First-principles data

Within r2SCAN+rVV10//rev-vdW-DF2, the reaction 1/3 [CuCl]3(g) + 1/6 (CH3)3CNH2(g) → Cu(s) + 1/6 CH3CCH(g) + 1/6 HCN(g) + HCl(g) (remark: this method missed its lab check, putting depositions too far uphill) is found to have an electronic reaction energy of 0.65 eV, a reaction free energy with each gas at 1 bar (200 °C) of 0.01 eV, a reaction free energy with each gas at 1 bar (300 °C) of -0.10 eV and a reaction free energy with each gas at 1 bar (400 °C) of -0.21 eV.
Within PBEsol on HSE06 geometries, the (C_O + Fe_Ga) complex in β-Ga2O3 [C2/m] (charge +1, spin 2, on the Ga site with 6 O at a mean 2.00 Å and the O site with 3 Ga at a mean 1.87 Å, about Cs symmetry, nucleus: Ga with 6 O at 1.93 to 2.08 Å, 3.08 Å from the atom with the most spin, mean of 2 alike) (remark: may be spin-contaminated; the isotropic part lacks core polarization) is found to have an isotropic ⁶⁹Ga hyperfine coupling a of 9.83 MHz and an axial ⁶⁹Ga hyperfine coupling b (A∥ = a + 2b) of 0.87 MHz.
Within r2SCAN-D4/SMD//B3LYP-D4 with no outer waters, the aqueous conversion of [Sn(C2H3N3)2(H2O)3]²⁺ (roughly square pyramidal, singlet, ligand bound by 2 ring N, protonated at ring N ×2) to [Sn(C2H3N3)2(H2O)2]²⁺ (seesaw, singlet, ligand bound by 2 ring N, protonated at ring N ×2) (balanced by liquid water; ligand, in any protonation state: 1,2,4-triazole) (remark: not checked against measurements) is found to have a standard Gibbs energy change at 25 °C of -6.9 kJ/mol.
Mn_3 on hydroxylated monoclinic HfO2(-111), terminal OH density 2.3 nm⁻², bridging OH density 2.3 nm⁻² (most stable three-dimensional or standing geometry) was studied in r2SCAN+rVV10, where its shortest Mn-Mn distance within the cluster equals 2.62 Å, its shortest distance to a surface O atom equals 2.04 Å, its net Bader charge on the cluster equals 0.71 e, its net Hirshfeld spin moment on the cluster equals 4.9 μB and its adhesion energy against the free cluster frozen in this shape (positive if bound) equals 2.80 eV.
Within r2SCAN ΔSCF, As on Ga's site next to C on As's site in zinc-blende GaAs [F-43m] (charge -1, atom: Ga with 1 C at 2.05 Å and 3 As at 2.49 to 2.52 Å, 2.0 Å from the defect) (remark: such values missed their lab check, which had only other elements; one k-point can split like atoms by about 0.3 eV) is found to have a core-level Ga 2p binding-energy shift (relative to the perfect crystal) of -0.32 eV, an initial-state part of the Ga 2p shift (relative to the perfect crystal) of -0.35 eV and a final-state (screening) part of the Ga 2p shift (relative to the perfect crystal) of 0.03 eV.
Within HSE06, the (C_Ge + S_Ge) complex in Ge (charge-state-specific ground-state geometry) is found to have a lowest principal value of the elastic dipole (positive if it expands the crystal) (charge 0) of -14.9 eV, a middle principal value of the elastic dipole (positive if it expands the crystal) (charge 0) of -14.9 eV and a highest principal value of the elastic dipole (positive if it expands the crystal) (charge 0) of 5.2 eV.
The etch step (*O)2SiCl2 + HCl(g) + H2O(g) → (*O)SiCl3 + *OH + H2O(g) (HCl breaking the Si-O back bond, with H2O as the proton's relay) on α-quartz SiO2(0001) surface with 9.7 geminal OH groups per nm² (simulation cell of 1.44 nm²) was studied in r2SCAN+rVV10 (remark: a proton is already shared or passed in the adsorbed state), where its zero-point correction to the activation barrier (from the adsorbed state) equals 0.02 eV and its zero-point correction to the co-adsorption energy of both molecules before reaction equals 0.14 eV.
an adatom of Cl on free-standing monolayer ZrNCl (β) was studied in HSE06 (remark: such values missed their lab check), where its transition level above valence band (0/-1) equals 2.58 eV, its transition level below conduction band (0/-1) equals 0.31 eV and its transition level relative to the vacuum level (0/-1) equals -4.84 eV.